Re5Nd12C15 (#189) by r²SCAN → resistivity times mean free path along worst axis 103 ×10⁻¹⁶ Ω m²
VPd3Te4 (#160) by r²SCAN+rVV10 → resistivity times mean free path along worst axis 49.9 ×10⁻¹⁶ Ω m²
GaPd6Ba2P (#166) by r²SCAN → resistivity times mean free path along worst axis 249 ×10⁻¹⁶ Ω m²
RuMoLaP2 (#119) by r²SCAN → resistivity times mean free path along worst axis 18.9 ×10⁻¹⁶ Ω m²
La3Ag4Ga4 (Immm) by r²SCAN → resistivity times mean free path along worst axis 30.5 ×10⁻¹⁶ Ω m²
Pt3DyB (#99) by r²SCAN → resistivity times mean free path along worst axis 27.0 ×10⁻¹⁶ Ω m²
AlCu3Pt6 (#11) by r²SCAN → resistivity times mean free path along worst axis 22.3 ×10⁻¹⁶ Ω m²
ZnAu6Ag5 (#65) by r²SCAN → resistivity times mean free path along worst axis 10.6 ×10⁻¹⁶ Ω m²